First-principles data

In₄SeS₃ [Pm]
functional: r2SCAN+rVV10
remark: doubtful: it includes the strain energy of another functional's geometry
excess enthalpy over a mechanical mixture of R3̄m InS and R3̄m InSe: 3.330 meV atom⁻¹